Compound; Theory; Shortest interatomic distance to C at the top of the lowest hopping barrier [angstrom]; Adatom height at the transition state of the easiest hop, relative to the clean surface's outermost atom [angstrom]; q_Bader(TS), lowest-barrier hop [e]; Absolute Hirshfeld spin moment of the adatom at the saddle point of the easiest hop [Bohr magnetons]
Al₁ on 1.5% biaxially strained (tensile) graphene; r2SCAN+rVV10; 2.31; 2.17; 0.83; 0.00